Computed values

formula	space group	case	theory	remark	result
Cr2Ru	Fd-3m	neutral Cr-on-Ru antisite, 24-atom cell	r2SCAN	-	D(E) averaged from about 0.4 eV below to about 0.4 eV above E_F 0.914 states/eV per atom
Sc6Te3SeS2	C2/m	(010) face, 11.6 Å slab	HSE06	doubtful: it includes the strain energy of another functional's geometry	γ_surf 1.0 J/m^2
CaPd3Si2	Imm2	substitutional germanium on the silicon site (site 2 of 2), on 1 of 12 sublattice sites	PBEsol	-	a-axis length 7.148 angstrom; cell length b 9.828 angstrom; c 5.654 angstrom; mean distance between the dopant and its 7 nearest neighbours 2.602 angstrom; lattice volume change on a per-atom basis 0.587 %
Pb4AsI5	C2/m	-	PBEsol	-	calculated smallest direct gap 0.689 eV
ordered TiTa0.5Nb0.5C2	R-3m	neutral missing tantalum atom, 32 atoms per supercell	PBEsol	-	D(E) averaged from about 0.4 eV below to about 0.4 eV above E_F 0.284 states/eV per atom
CoTeI	Pmmn	neutral I vacancy, 24-atom cell	optB88-vdW	-	D(E) averaged from about 0.4 eV below to about 0.4 eV above E_F 0.572 states/eV per atom
Hf5IrNi2	Fmmm	neutral Ir vacancy, 32-atom cell	LDA	-	D(E) averaged from about 0.4 eV below to about 0.4 eV above E_F 1.059 states/eV per atom
W2TiMoSi4	Pmm2	substitutional arsenic on the silicon site (next to 4 Mo, 6 Si and 2 W), on 1 of 16 sublattice sites	r2SCAN	-	D(E) averaged from about 0.4 eV below to about 0.4 eV above E_F 0.468 states/eV per atom
ordered HgS0.5Te0.5	Fdd2	-	LDA	-	atomic volume 29 Å³ per atom
Ca6Mg2N	Fm-3m	(111) surface, 11.8 Å film	PBEsol	-	WF 3.3 eV
UCuBi2	P4/nmm	(100) face, 9.0 Å slab	HISS	not the ground state	D(E) averaged from about 0.2 eV below to about 0.2 eV above E_F 0.294 states/eV per atom; spin polarization around the Fermi energy 10.19 %; maximum site-projected spin moment 2.698 Bohr magnetons
Fe2PtNi5	Pbam	-	EAM (force field)	-	Debye temperature from elastic constants 359.9 K